| formula | symmetry | method | D$_{calc}$ [g/cm³] | signed distance to the hull of all other phases (positive above) [meV per atom] | cohesive energy of the solid [eV per atom] | density of states at the Fermi energy [per eV per atom] |
|---|---|---|---|---|---|---|
| PtGe4 | Ccce | DFT (r2SCAN) | 9.07 | 161 | 4.27 | 0.16 |